DFT results

Crystal	System	Theory	Remark	Dopant scattering potential for electrons (rms matrix element times cell volume, between states 0.54 Å⁻¹ apart and 0.04 eV from the band edge) [eV Å³]
Ge-doped cubic SrTiO$_{3}$ (Pm-3m) with 3.7% of the Ti sites substituted (6.2×10²⁰ cm⁻³)	neutral dopants on a regular lattice, r2SCAN cell of the dopant-free crystal, SOC off	r2SCAN	not checked against measurements	43